Simulation summary

Q: What does r2SCAN on r2SCAN+rVV10 geometries give for a surface C atom (bonded to H and 3 Si; level with the adsorbate-free surface's top heavy atom) beside reacted H2O (split into OH (on Si) and H (on C)) on clean (11-20) surface of the 4H polytype of SiC (coverage 0.93 × 10¹⁴ cm⁻²) (remark: other products may be lower)?
A: The ground-state QTAIM charge of C is -2.16 e and the atoms-in-molecules (AIM) charge on C with the core vacancy present and its charge counted is -2.07 e.

Task: estimate the LAK ΔSCF on r2SCAN geometries result for the metal atom (of those within 4 Å) whose 1s level changes most at interstitial H (charge +1) in amorphous InGaZnO4 of low density (5.24 g/cm³) (remark: not checked against measurements; a learned potential made the glass; some sites aren't minima in HSE06; some sites include a lasting rearrangement of the glass).
Answer: site-to-site variation (1σ) in the Ga 2p core-level shift across the 13 sites where the atom in question is Ga 0.23 eV